1. Ti3C2Ge (space group P63/mmc), -1.6% biaxial strain in the (0001) plane: r²SCAN+SOC calculated bandgap 0.00 eV [expt.: unstrained Ti3C2Ge (MAX phase, P63/mmc): band gap = 0 eV (a metal, no gap)]